Simulation summary

A neutral vacant Ba site (Va_Ba) in tetragonal BaSn₂Ge₂ (I4/mmm, tetragonal) (25-atom supercell, elemental reference states) was studied in r2SCAN+SOC (remark: doubtful: it includes the strain energy of another functional's geometry), where its ΔEf equals 2.9 eV. monoclinic Pb₂Ti₃O₈ (C2/m, monoclinic) was studied in MACE-MPA-0 (machine-learned potential), where its K0 equals 97 GPa. Within r2SCAN, a neutral Ti antisite on the Ge site (Ti_Ge) in orthorhombic Ti₅GeSi₂ (Ama2, orthorhombic) (supercell size: 32 atoms) is found to have a D(E) averaged from about 0.4 eV below to about 0.4 eV above EF of 0.726 states/eV per atom. Within SOGGA, Rh at the Co position (Rh_Co) in cubic CoPt₃ (Pm-3m, cubic) (sublattice concentration 1/8) (remark: doubtful: it includes the strain energy of another functional's geometry) is found to have a substitution energy E_sub of 0.1 eV. A neutral Au antisite on the Al site (Au_Al) (site 2 of 3) in tetragonal Sr₂MgAu₃Al₄ (P-4m2, tetragonal) (supercell size: 30 atoms) was studied in mBEEF, where its D(E) averaged from about 0.4 eV below to about 0.4 eV above EF equals 0.476 states/eV per atom. Within r2SCAN+D3(BJ), the (10-10) surface of Y2PdAs2 (P63mc) (3.7 Å film) is found to have a γ_surf of 1.6 J/m2. the monoclinic MnPdTe₄(010) surface (C2/m, monoclinic) (t_film = 8.0 Å) was studied in PBEsol, where its workfunction equals 4.7 eV. Within r2SCAN, the orthorhombic NiB(001) surface (Cmcm, orthorhombic) (t_film = 10.4 Å) is found to have a D(E) averaged from about 0.2 eV below to about 0.2 eV above EF of 0.271 states/eV per atom.